First-principles data

Q: What does AM05 give for UIr2Si2 in P4/nmm (remark: not the ground state; doubtful: it includes the strain energy of another functional's geometry)?
A: The formation energy is -0.78 eV per atom.

Q: What does r²SCAN give for Ca2MoO4 in I4/mmm?
A: The formation energy is -2.72 eV per atom.

Task: estimate the OFR2 result for FeCu2Al4 in R-3m (remark: doubtful: it includes the strain energy of another functional's geometry).
Answer: formation energy -0.28 eV per atom

Q: What does PBE+U give for Cs2CaMnF6 in P4/mmm?
A: The formation energy is -3.38 eV per atom.

Task: estimate the optB86b-vdW result for CoNi in P4/nmm, No. 129.
Answer: formation energy 0.00 eV per atom

Task: estimate the LDA result for YAl5As5Se in P1 (remark: doubtful: it includes the strain energy of another functional's geometry).
Answer: formation energy -0.51 eV per atom

Q: What does r²SCAN give for Cu6GaSb in Pmm2, No. 25?
A: The formation energy is 0.00 eV per atom.

Task: estimate the LDA result for PbCuSeF in P4/nmm, No. 129.
Answer: formation energy -1.09 eV per atom

Q: What does WC give for HgMoF6 in P63/mmc, No. 194 (remark: doubtful: it includes the strain energy of another functional's geometry)?
A: The formation energy is -2.13 eV per atom.

Q: What does LDA give for BaSrCdP2 in Cmc21, No. 36?
A: The formation energy is -1.04 eV per atom.

Task: estimate the LDA result for Mn2MoN in R3m, No. 160 (remark: doubtful: it includes the strain energy of another functional's geometry).
Answer: formation energy -0.31 eV per atom

Task: estimate the r2SCAN+D3(BJ) result for LuHBrI in P-3m1, No. 164 (25% unlike-species pairs, P-3m1 ordering).
Answer: formation energy -1.64 eV per atom